First-principles data

r2SCAN on HSE06 geometries run on monoclinic hafnium zirconium oxide (HfZrO4) [No. 7], V_O, polar orthorhombic phase, Hf and Zr in alternate (001) planes, charge +1, spin 1/2, on the O site with 1 Hf and 2 Zr at a mean 2.11 Å, about C1 symmetry, nucleus: Zr with 6 O at 2.10 to 2.22 Å, with the most spin (remark: the isotropic part lacks core polarization; in a test radical the isotropic part was over 25% off the all-electron value) finished: axial ⁹¹Zr hyperfine coupling b (A∥ = a + 2b) = -14.5 MHz
DD-PBE0 on HSE06 geometries run on monoclinic ZrO2, Cu_Zr, charge -2, spin 1/2, about C1 symmetry, nucleus: Zr with 7 O at 1.99 to 2.29 Å, 3.75 Å from the atom with the most spin (remark: hardly checked against measurements for such a metal; the isotropic part lacks core polarization) finished: axial ⁹¹Zr hyperfine coupling b (A∥ = a + 2b) = -0.85 MHz